DFT results

At the r2SCAN+rVV10 level, the (100) surface of Rb2CaCl4 (space group I4/mmm) shows a surface energy σ of 0.2 J/m^2.
According to diffusion Monte Carlo on cohesion (with LDA's fixed nodes), monoclinic YBr2Cl (space group C2/m, #12) has a diffusion Monte Carlo cohesive energy of 4.51 eV atom⁻¹.
At the r2SCAN+rVV10 level, monoclinic KBaBO3 (space group C2/m, #12) shows a magnetization M of 0.0 μB per atom.
According to r2SCAN+U, triclinic Bi4MnFe3O12 (space group P1, #1) has a bulk modulus of 106 GPa.